* GaAlO3 (gallium aluminum oxide) (Cm), biaxially strained by +1% in the (100) plane: SevenNet-l3i5 (machine-learned potential) energy relative to the unstrained cell 1.644 meV/atom, mean in-plane stress, positive in tension 2.541 GPa
* TaNbO5 (P2/m), +1.5% shear strain between [001] and [010]: PET-OMat-S (machine-learned potential) energy relative to the unstrained cell -0.037 meV/atom, shear stress 0.545 GPa
* Sr2CuSbO6 (Fm-3m), +2% uniaxial strain along [001]: MACE-MPA-0 (machine-learned potential) energy relative to the unstrained cell 1.407 meV/atom, uniaxial stress, positive in tension 1.557 GPa
* In2GaAlO6 (indium gallium aluminum oxide) (Cm), +2.25% shear, axes [001] and [010]: MACE-MPA-0 (machine-learned potential) energy relative to the unstrained cell 0.311 meV/atom, shear stress 0.367 GPa
* Ta-W-Mo compound TaW6Mo (P2/m), biaxially strained by +1% in the (001) plane: PET-OMAD-S (machine-learned potential) energy relative to the unstrained cell 4.056 meV/atom, mean in-plane stress, positive in tension 4.095 GPa
* Ga2Al2SbAs3 (Amm2), under uniaxial strain of +1.5% in the [010] direction, other dimensions fixed: DFT (PBEsol) energy relative to the unstrained cell 2.052 meV/atom, uniaxial stress, positive in tension 1.785 GPa
* ordered Hf0.5Zr0.5O2 (I4_1/a), (001) in-plane biaxial strain of +3%, no out-of-plane cell relaxation: PET-OMat-S (machine-learned potential) energy relative to the unstrained cell 34.18 meV/atom, mean in-plane stress, positive in tension 14.89 GPa
* Pt3IrGe2Si2 (Pm), biaxially strained by -1.5% in the (010) plane: PET-MAD-S 1.6 (machine-learned potential) energy relative to the unstrained cell 5.228 meV/atom, mean in-plane stress, positive in tension -3.485 GPa
* NbW2Mo (Pmmm), -1.5% biaxial strain in the (001) plane: DFT (PBE) (remark: doubtful) energy relative to the unstrained cell 10.47 meV/atom
* ScB7N8 (Cm), under uniaxial strain of +2% in the [010] direction: SevenNet-0+D3(BJ) (machine-learned potential) energy relative to the unstrained cell 6.357 meV/atom, uniaxial stress, positive in tension 10.89 GPa
* ordered Mg0.25Zn0.75O (P3m1), under uniaxial strain of -3% in the [0001] direction, other dimensions fixed: rigid-ion Morse (force field) energy relative to the unstrained cell 5.161 meV/atom, uniaxial stress, positive in tension -4.576 GPa
* SrCeO3 (P3m1), +2.4% biaxial strain in the (0001) plane, other dimensions held: CHGNet 0.3.0 (machine-learned potential) energy relative to the unstrained cell 15.10 meV/atom, mean in-plane stress, positive in tension 5.779 GPa
* Co-Pd compound Co6Pd (P-3m1), (0001) in-plane biaxial strain of +1.5%, no out-of-plane cell relaxation: MEAM (force field) energy relative to the unstrained cell 7.540 meV/atom, mean in-plane stress, positive in tension 6.595 GPa
* Ca2SnSb (calcium tin antimonide) (Amm2), biaxially strained by +2.4% in the (010) plane: MACE-MPA-0 (machine-learned potential) energy relative to the unstrained cell 7.292 meV/atom, mean in-plane stress, positive in tension 1.527 GPa
* B20 CoSi (P213), +1% biaxial strain in the (001) plane: DFT (PBE) energy relative to the unstrained cell 2.531 meV/atom, mean in-plane stress, positive in tension 3.799 GPa
* Cs4BaBr6 (cesium barium bromide) (R-3c), under uniaxial strain of +3.6% in the [11-20] direction: PET-MAD-S 1.6 (machine-learned potential) energy relative to the unstrained cell 1.796 meV/atom, uniaxial stress, positive in tension 0.370 GPa
* TiVO4 (titanium vanadium oxide) (Pc), biaxially strained by +2.25% in the (001) plane: PET-OMat-S (machine-learned potential) energy relative to the unstrained cell 9.389 meV/atom, mean in-plane stress, positive in tension 6.061 GPa
* Na2TaNbO6 (sodium tantalum niobium oxide) (P4/mmm), under uniaxial strain of +2.4% in the [110] direction: PET-OMat-S (machine-learned potential) energy relative to the unstrained cell 5.016 meV/atom, uniaxial stress, positive in tension 5.275 GPa
* Li2CuN (lithium copper nitride) (P3m1), under uniaxial strain of +4.5% in the [11-20] direction: PET-MAD-S 1.6 (machine-learned potential) energy relative to the unstrained cell 6.149 meV/atom, uniaxial stress, positive in tension 3.993 GPa
* ordered InP0.5As0.5 (P-4m2), under uniaxial strain of +4.5% in the [001] direction: DFT-LDA energy relative to the unstrained cell 9.369 meV/atom, uniaxial stress, positive in tension 2.688 GPa
* In6As5N (P31m), biaxially strained by -2.4% in the (0001) plane: PET-OMat-S+D3(BJ) (machine-learned potential) energy relative to the unstrained cell 11.95 meV/atom, mean in-plane stress, positive in tension -3.180 GPa
* ZrNb5CN5 (P3m1), under uniaxial strain of +1% in the [11-20] direction: PET-OMat-S (machine-learned potential) energy relative to the unstrained cell 1.324 meV/atom, uniaxial stress, positive in tension 3.895 GPa
* cubic BaZrO3 (Pm-3m), +2% uniaxial strain along [111], other dimensions held: RPBE energy relative to the unstrained cell 4.320 meV/atom, uniaxial stress, positive in tension 4.732 GPa
* Al3P2As (P3m1), under uniaxial strain of +1.5% in the [0001] direction: MS2 energy relative to the unstrained cell 2.298 meV/atom, uniaxial stress, positive in tension 2.309 GPa
* hafnium silicate (P-6m2), biaxially strained by +1% in the (10-10) plane: DFT (r2SCAN) energy relative to the unstrained cell 1.688 meV/atom, mean in-plane stress, positive in tension 1.192 GPa
* Cu2InAlO4 (Imm2), -1% biaxial strain in the (100) plane: SevenNet-l3i5+D3(BJ) (machine-learned potential) energy relative to the unstrained cell 2.805 meV/atom, mean in-plane stress, positive in tension -3.826 GPa
* Zn2InAl3O8 (zinc indium aluminum oxide) (R-3m), +1.2% shear, axes [1-100] and [0001]: DFT (PBEsol) energy relative to the unstrained cell 0.360 meV/atom, shear stress 0.946 GPa
* ordered In0.6Ga0.4As (Cm), biaxially strained by -3% in the (100) plane: MACE-MPA-0+D3(BJ) (machine-learned potential) energy relative to the unstrained cell 14.81 meV/atom, mean in-plane stress, positive in tension -3.068 GPa
* ordered Sn0.25Si0.25Ge0.5 (Cm), under uniaxial strain of +2% in the [100] direction, other dimensions fixed: PET-OMat-S+D3(BJ) (machine-learned potential) energy relative to the unstrained cell 3.555 meV/atom, uniaxial stress, positive in tension 2.249 GPa
* MgCd2Zn3Se6 (magnesium cadmium zinc selenide) (P31m), under uniaxial strain of +1.2% in the [1-100] direction: PBE+U (remark: doubtful: it includes the strain energy of another functional's geometry) energy relative to the unstrained cell -1.899 meV/atom
* Ba-Pb compound BaPb3 (R-3m), (0001) in-plane biaxial strain of -2.25%, no out-of-plane cell relaxation: DFT (r2SCAN) (remark: doubtful) energy relative to the unstrained cell 9.228 meV/atom
* Mn-Co compound MnCo (P4/mmm), biaxially strained by -1% in the (110) plane: WC (remark: doubtful: it includes the strain energy of another functional's geometry) energy relative to the unstrained cell 4.152 meV/atom